Computed values

H/Ge(001)-(2×1), H-covered everywhere but the reaction site, reaction GeH3SiH3(g) → GeH2SiH3* + H* (dissociative adsorption) at the two atoms of one dimer (bare Ge and bare Ge), surface cell area 2.56 nm² by r2SCAN+rVV10 -> product-state bond length of the newly formed Ge–Ge bond 2.43 Å, new H-Ge bond length in the product 1.54 Å